Computed values

compound & symmetry & method & bulk elastic modulus [GPa] \\
\hline
Mg2SeTe & P4/mmm & GGA-PBEsol & 56 \\
Hf2Zn2Sn & Cmmm & HSE & 113 \\
YScSi & P4/nmm & GGA-PBEsol & 80 \\
Hf2GaAs3 & P-4m2 & GGA-PBEsol & 122 \\
CdZnAl4O8 & F-43m & GGA-PBEsol & 193 \\
In7P5Sb2 & R3m & PET-MAD-S 1.6 (machine-learned potential) & 57 \\
HfTaRh2 & P-1 & GGA-PBEsol & 212 \\
SrYAl2 & Amm2 & GGA-PBEsol & 40 \\